DFT results

* NbRbSe2 [P63/mmc]: r2SCAN+rVV10 average volume per atom 23.7 Å3/atom
* Y3Hf4N8 [C2/m]: r²SCAN average volume per atom 13.6 Å3/atom
* AlBiBa2SeS4 [Pnma]: r2SCAN+rVV10 average volume per atom 27.6 Å3/atom
* Al2ZnCu3 [P-3m1]: r²SCAN average volume per atom 12.7 Å3/atom
* Ta5VN6 [P-6m2]: r²SCAN average volume per atom 10.4 Å3/atom
* Ga4Co2O9 [C2/m]: r2SCAN+U average volume per atom 10.0 Å3/atom
* Ce2Si2S7 [P-1]: r²SCAN average volume per atom 22.7 Å3/atom
* TiB4O2N4 [P-1]: r2SCANh average volume per atom 10.4 Å3/atom
* Sc15Rb7S18 [R-3]: PBEsol average volume per atom 28.0 Å3/atom
* GaRh4NbMg4 [Amm2]: r²SCAN average volume per atom 15.6 Å3/atom
* VAl2Li2O5 [P-1]: r²SCAN average volume per atom 8.4 Å3/atom
* GaRbTe2 [I-42d]: PBEsol average volume per atom 36.6 Å3/atom